[r²SCAN + Landauer transport] C at the Σ11 (113) symmetric tilt boundary about [1-10] in fcc Cu, interstitial, 1.18 solute atoms per nm² (remark: this method missed its lab check on pure metals' clean boundaries): change in specific resistance relative to the clean grain boundary = 0.145 fΩ m², Sharvin-corrected specific resistance = 0.210 fΩ m², electron reflection coefficient R (mean) = 19.2 %, G/A (Landauer) = 0.9165 ×10¹⁵ S/m²
[r2SCAN] polar orthorhombic (Pca21) ZrO2 with Al on 3.12% of the cation sites, Ga on 3.12% of the cation sites and compensating vacancies on 1.56% of the O sites, stress-free, one quasi-random Zr30AlGaO63 cell, uniform polarization reversal with the polar and spacer layers swapping roles (remark: the same calculation in r2SCAN+rVV10 missed its lab check; real films switch at far lower fields): Ec (intrinsic, max. path slope, forward) = 4.5 MV/cm, intrinsic coercive field for backward switching, from the steepest slope of the energy path = 2.5 MV/cm
[r²SCAN+rVV10] atomic N adsorbed on hydroxylated hexagonal La2O3(0001), with 10.0 OH per nm², coverage 0.83 per nm² (remark: not checked against measurements; one of several forms of this termination; the surface is metastable, as it has a lower form; a bond of the surface opens): ΔE_ads (negative means binding) = -1.94 eV, adsorption energy referenced to half a gas-phase N2 molecule = 2.85 eV
[HSE06 on r²SCAN geometries] amorphous InGaZnO4, O atom (neighbours Ga at 1.91 Å (which has 5 O), In at 2.16 Å (4 O), In at 2.20 Å (5 O); 4.4 Å from the defect) at an O vacancy holding one H (charge 0; as H on metal; the missing O was bonded to 1 In, 1 Ga and 1 Zn; nearest metals Ga at 1.8 Å, Zn at 2.1 Å, In at 2.5 Å, Zn at 2.7 Å and Zn at 3.2 Å) (remark: a learned potential made the glass; it may ionize in a larger cell; this form is never the stable one in HSE06): atomic s spin population ρs in the PAW sphere = 0.007 electrons, p-orbital spin population in the atom's PAW sphere = 0.069 electrons
[transition-state theory on r²SCAN+rVV10] amorphous HfO2 slab terminated by 6.7 F per nm², RuO4 adsorbed, 1.19 nm² cell, gas at 10 Pa (remark: not checked against measurements; one patch of a glass that a learned potential made; the slab has a lower form): base-10 logarithm of the equilibrium fractional coverage of the intact adsorbate at 250 °C, without reactions = -2.5
[HSE06 on r²SCAN+rVV10 geometries] SrTiO3 (perovskite, 4 f.u. cell, 3 Ba in place of Sr), lowest arrangement found, (001) film at +3% biaxial strain, space group Pmm2 (remark: not checked against measurements; for one orientation of the dopants): calculated energy band gap = 3.91 eV
[r2SCAN] a-In–Ga–Zn–O with cation ratio In:Ga:Zn = 1:1:4, Zn atom (bonded to 5 O at 1.95 to 2.38 Å), defect-free, quenched sample 3 (remark: such values missed their lab check; a learned potential made the glass): ⁶⁷Zn quadrupole coupling constant (C_Q) = 22.3 MHz, EFG asymmetry parameter η = 0.71
[r²SCAN+rVV10] β-Si3N4(0001) with 6.0 × 10¹⁴ NH2/cm² and 6.0 × 10¹⁴ NH/cm², etch step (*N)2(*NH)SiH + H2O(g) → (*N)2(*NH)Si(OH) + H2(g) (H2O replacing H), 1.50 nm² cell: ZPE correction to the activation energy from the adsorbed state = -0.14 eV, ZPE correction to ETS (referenced to the separated reactants) = -0.02 eV, ΔZPE for reactant adsorption = 0.11 eV, ΔE_ZPE (separated reactants → separated products) = -0.13 eV
[r²SCAN ΔSCF on r²SCAN+rVV10 geometries] hydroxylated (0001) surface of α-Al2O3 with a bridging OH density of 15.3 nm⁻², F atom (bonded to Ta; accepting an H bond from O; one of 5 alike) of intact adsorbed TaF5, coverage 0.73 per nm² (remark: not checked against measurements; a bond of the surface opens): F 1s XPS chemical shift with respect to the F atom of gas-phase TaF5 that is bound to Ta and lies 1.84 Å from its non-hydrogen neighbour = -3.24 eV, initial-state part of the F 1s shift (relative to F bonded to Ta in gaseous TaF5, 1.84 Å from its heavy neighbour) = -2.16 eV, final-state (screening) part of the F 1s shift (relative to F bonded to Ta in gaseous TaF5, 1.84 Å from its heavy neighbour) = -1.08 eV
[rev-vdW-DF2] CCCC* on the Si-terminated RhSi(011) surface (MnP structure type, axes b < a < c) (remark: this method missed its lab check): E_f (vs. CH4(g), H2(g)) = 8.19 eV
[HSE06] 4H-SiC [P63mc], Cu on Si's site, 4H polytype, charge -2, spin 1/2, on the hexagonal site of Si, about Cs symmetry, nucleus: Cu with 4 C at 2.01 to 2.05 Å, part of the defect and with the most spin: Voronoi atomic spin population ρ = 0.467 electrons, p-orbital spin population in the atom's PAW sphere = 0.027 electrons, atomic d spin population ρd (PAW sphere) = 0.400 electrons
[r²SCAN+rVV10] SiO2 (amorphous, OH surface density 4.1/nm²), etch step (*O)Si(OH)3 + H3PO4(g) → *OH + Si(OH)3(OPO(OH)2)(g) (H3PO4 breaking the last Si-O back bond; once the site has reacted with 2 H2O), at the Si that starts bonded to O at 1.61, O at 1.61, O at 1.63 and O at 1.65 Å, whose 1.63 Å bond breaks, 1.45 nm² cell (remark: one patch of a glass that a learned potential made; one site of one small amorphous model; the surface is metastable, as it has a lower form): length of the new oxygen–hydrogen bond in the reaction product = 0.98 angstrom
[PBEsol ΔSCF on r²SCAN geometries] amorphous HfO2 between TiN(111) electrodes with 5.2 more O per nm², mean line of the regular Ti atoms inside the electrode in a stack (remark: one small model of the interface; the stack has a lower, rebuilt form): Ti 2p3/2 CEBE (zero at EF, scale calibrated to one measured line) = 455.65 eV
[r²SCAN+rVV10] a single W adatom on one layer of pseudomorphic Rh on Ru(0001) (remark: the added element's arrangement is assumed): nearest-neighbor Rh distance at the lowest-energy site = 2.28 angstrom, perpendicular height over the clean surface's highest atom, in the most favorable site = 1.67 angstrom, Bader charge at the most stable site = 0.75 e, magnitude of the Hirshfeld atomic spin population N↑ − N↓ of the adatom at the minimum-energy site = 0.00 Bohr magnetons, energy of the hcp hollow relative to the fcc hollow = -0.278 eV
[r²SCAN ΔSCF on r²SCAN+rVV10 geometries] bare (010) surface of NiSi (space group Pnma, b < a and b < c), C atom (in CH3; bonded to 3 H, and to Si of the surface) of reacted AlMe2(OiPr) (split into C4H10AlO (on Ni and Si) and CH3 (on Si)), coverage 0.44 per nm² (remark: not checked against measurements; the thin slab distorts; the surface is metastable, as it has a lower form; other products may be lower): binding-energy shift of the C 1s photoelectron peak, vacuum-referenced by adding the adsorbate-free surface's work function, relative to C attached to 3 H and one Al in gas-phase Me2AlOiPr = -1.23 eV, initial-state part of the C 1s shift (relative to C bonded to 3 H and Al in gaseous AlMe2(OiPr), after adding the adsorbate-free surface's work function) = 1.23 eV, final-state (screening) part of the C 1s shift (relative to C bonded to 3 H and Al in gaseous AlMe2(OiPr), after adding the adsorbate-free surface's work function) = -2.46 eV
[r²SCAN+rVV10] H/Si(111) (1 ML, one H on each top Si), surface Si atom (bonded to 3 Si, and to Hf of the adsorbate; 0.1 Å above the adsorbate-free surface's top heavy atom) beside the adsorbed product of the step Si-H* + HfCl4 → Si-HfCl3* + HCl, coverage 0.87 per nm² (remark: the product may have lower forms): r(Si-Si) = 2.36 angstrom, Si–Hf bond length to the adsorbate = 2.69 angstrom
[ωB97M-V/SMD//B3LYP-D4] the aqueous cleavage of the Ge-Ge bond of Ge(GeH3)(OH)2-GeH3 (a cluster model of germanium) by water (helped by ethylenediamine), 3 further explicit waters, etchant at 1 mol/L, associative path (remark: this method missed its lab check): Gibbs free energy of the reactant complex relative to the separated reactants at 25 °C = 16.3 kJ mol⁻¹, Gibbs free energy of the first intermediate (adduct) relative to the separated reactants at 25 °C = 55.0 kJ mol⁻¹, G_rel of the second TS (Ge–Ge bond rupture, 25 °C, zero at the isolated reactants) = 82.9 kJ mol⁻¹, relative Gibbs energy ΔG of INT2 (bond cleaved, incoming group bound to the central atom, 25 °C, separated reactants as zero) = 63.9 kJ mol⁻¹, free energy of the third activated complex (H transfer) relative to the sum of the individual reactant free energies at 25 °C = 92.8 kJ mol⁻¹, Gibbs energy ΔG of the post-reactive complex relative to the reactants at infinite separation (25 °C) = 5.4 kJ mol⁻¹
[RPBE] Co [P6_3/mmc, No. 194], ⟨a⟩-type edge dislocation on the prismatic plane, Burgers vector 1/3⟨11-20⟩, line along [0001], glide plane (1-100), dipole array with cores 20 Å apart (remark: not checked against measurements): minimum relative change in atomic Voronoi volume at the dislocation core, relative to bulk = -3.8 %, max[(V_Voronoi − V_bulk)/V_bulk] over core atoms = 18.6 %, w_edge (25–75% of the edge slip) = 6.6 angstrom
[r²SCAN-D4//ωB97X-D3(BJ)] gas-phase dissociation Zn(OtBu) → Zn + OtBu (remark: not checked against measurements): BDE at 0 K = 1.38 eV
[LC-ωPBE + transition-state theory with a kT/h prefactor] a Si dangling bond (backed by one Ge, one O and one Si) near the interface of HfO2/SiO2 on Si0.5Ge0.5(001) strained to Si, 0.7 Å into the Si0.5Ge0.5 from interface 1, the upper (001) face of Si0.5Ge0.5 against SiO2, total charge 0, reaction: Si• + HF → Si-F + H (remark: one path at one site in one model; the released atom ends up bonded, not free; an end point may not be fully relaxed; not checked against measurements): order of magnitude, log10(k/s⁻¹), of the forward rate with zero-point vibrational energy correction at 125 °C = -4.3, order of magnitude, log10(k/s⁻¹), of the forward rate with zero-point vibrational energy correction at 400 °C = 3.0, log10(k_reverse [s⁻¹]) at 125 °C, incl. ZPE = -14.3, log10(k_reverse [s⁻¹]) at 400 °C, incl. ZPE = -2.9
[ωB97M-V//ωB97X-D3(BJ)] gas-phase ion-pair formation e⁻ + GaMe3(NCMe) → GaMe3⁻ + MeCN⁺ + e⁻, NCMe: acetonitrile (remark: not checked against measurements): thermochemical threshold at 0 K = 12.49 eV
[r²SCAN + Boltzmann transport] PtSi(010), MnP structure type, smooth bare surface, 134 Å² surface cell (remark: this method missed its lab check on pure metals): complement of the specularity parameter, 1 - p (0 for specular scattering) = 0.306, direction-averaged (ρ − ρ_bulk)·d per surface of a thick film = 8.91 μΩ cm nm, surface-scattering contribution to the resistivity–thickness product per surface, thick-film limit, current along [100] = 11.16 μΩ cm nm, surface-scattering contribution to the resistivity–thickness product per surface, thick-film limit, current along [001] = 6.63 μΩ cm nm, unrelaxed 1 − p, with p the Fuchs specularity parameter (0 for specular reflection) = 0.296, slope of film resistivity versus inverse thickness per surface, thick-film limit, if surface scattering were fully diffuse = 29.11 μΩ cm nm
[RPBE//rev-vdW-DF2] CH3N(CH2)CH2* → CH3N(CH)CH2* + H* on Mo(110) (remark: not checked against measurements): ΔE_rxn (species adsorbed separately) = -0.35 eV
[PBEsol + Boltzmann transport with a constant mean free path] AlScGe [Cmcm, No. 63], r2SCAN structure, axes a < c < b (remark: the same calculation in r2SCAN missed its lab check; a component's sign depends on the scattering that is assumed): initial slope dρ_H/dB of the ordinary Hall resistivity for B ∥ a at 295 K (negative if electron-like) = 2.02 ×10⁻¹⁰ m³/C, initial slope dρ_H/dB of the ordinary Hall resistivity for B ∥ b at 295 K (negative if electron-like) = -0.498 ×10⁻¹⁰ m³/C, ordinary weak-field Hall coefficient at 295 K with the field along the c axis (negative for electron-like carriers) = 8.91 ×10⁻¹⁰ m³/C, ordinary RH at 295 K (low-field limit, directional average, negative if electron-like) = 3.48 ×10⁻¹⁰ m³/C
[r²SCAN+rVV10] AlN(0001) with Al on-top site coverages θ(OH) = 0.75 and θ(H2O) = 0.25, band of the Al-O stretch of OH2 bonded to Al (mixed with the motion of the slab's own bonds; 2 modes per cell), 1.0 nm² cell (remark: the slab has an unscreened polarization field; noisy force constants): interatomic force constant along the bond axis, from the Cartesian Hessian = 9.7 eV/Å², contribution of the assigned motion to the band = 54 %
[LAK + Landauer transport] the asymmetric 21.8° grain boundary (1 -5 3)/(1 -17 5) (Σ21) in CsCl-type IrAl (remark: the same calculation in r2SCAN missed its lab check on pure metals' clean boundaries; may not be converged): Sharvin-corrected specific resistance = 7.96 fΩ m², electron reflection coefficient R (mean), (1 -5 3) side incidence = 69.5 %, electron reflection coefficient R (mean), (1 -17 5) side incidence = 69.2 %, G/A (Landauer) = 0.08709 ×10¹⁵ S/m²
[transition-state theory on rev-vdW-DF2//r²SCAN+rVV10 (no better than guessing on published processes)] bare W(110) versus hydroxylated monoclinic ZrO2(-111), with 4.5 bridging OH per nm², initial uptake of tetrakis(dimethylamido)hafnium after the inhibitor 3-hexyne (100 Pa; a full layer wherever it stays), precursor at 10 Pa (remark: this method missed its lab check on sticking probabilities; first steps on ideal surfaces, not a film's selectivity; this approach missed its lab check on selectivity; uptake on W(110) is rough; uptake on ZrO2 is rough): log10 of the uptake selectivity for W(110) over ZrO2 (ratio of rates) at 150 °C = -23.7, log10 of the uptake selectivity for W(110) over ZrO2 (ratio of rates) at 250 °C = -21.2, log10 of the uptake selectivity for W(110) over ZrO2 (ratio of rates) at 350 °C = -19.5
[r²SCAN-D4//ωB97X-D3(BJ)] gas-phase ion-pair formation e⁻ + SiH2Et → SiHEt⁺ + H⁻ + e⁻ (remark: not checked against measurements): thermochemical threshold at 0 K = 10.20 eV
[LAK on r²SCAN geometries] crystalline Si3Ge (P-4m2) with 3.8×10²⁰ cm⁻³ of B impurities at 3.12% Ge-site occupancy, ordered alloy, periodic array of neutral dopants, at the undoped r2SCAN lattice, no spin-orbit coupling (remark: the same calculation in HSE06 missed its lab check): conductivity effective mass along c for the undoped host with rigid bands at the same hole concentration = 0.338 m₀, rigid-band in-plane (⊥ c) optical effective mass of the undoped host at the same hole density = 0.341 m₀
[r²SCAN+rVV10] porous low-k organosilicate glass (SiCOH) with two methyl groups per three Si atoms (simulated as Si27C18O45H54), reaction Si-CH3 + NH3 → Si-NH2 + CH4 of one molecule with one Si-CH3 bond, at one 1.83 Å bond picked as typical, with the attacked Si bonded to 3 O and 1 C, and the leaving C to 3 H and 1 Si at angles of 110°, 110° and 112° to the bond, before the molecule comes (remark: the glass is a bond-switching model): net charge on the attacked Si by Bader partitioning = 3.16 e, leaving C Bader charge = -0.74 e
[r²SCAN ΔSCF on HSE06 geometries] SiO2 on (110) silicon, O atom (bonded to 1 H at 0.96 Å and 1 Si at 1.61 Å with an angle of 123°; 5.7 Å into the amorphous SiO2 from the interface) in a stack (remark: atoms' shifts narrowly missed their lab check; one small model of the interface): O 1s BE shift (reference: mean peak position inside the amorphous SiO2 film) = 0.31 eV
[r²SCAN on r²SCAN+rVV10 geometries] free-standing rock-salt (Fm-3m) MgO(110) slab with 10 cation layers, at +2% biaxial strain, bare (remark: not checked against measurements): surface formation energy (mean of both faces, relative to the equally strained crystal) = 2.45 J/m2, energy relative to the bulk rock salt (Fm-3m) phase without strain = 409.7 meV per cation, energy of the equally strained crystal that it was cut from relative to the bulk rock salt (Fm-3m) phase without strain = 14.7 meV per cation, magnitude of the vacuum potential step across the slab = 0.00 eV